## Mo8O21 [No. 7]
r2SCAN+U results
lead of the best altermagnetic order over the best other: -4.1 meV per magnetic atom

## Ni3O4 [Cmmm]
r2SCAN+U results
lead of the best altermagnetic order over the best other: -1.9 meV per magnetic atom

## ferrous orthosilicate (Fe2SiO4) [No. 122]
r²SCAN results
lead of the best altermagnetic order over the best other: -3.4 meV per magnetic atom

## GdCo [P63/mmc]
r²SCAN results
lead of the best altermagnetic order over the best other: -184.6 meV per magnetic atom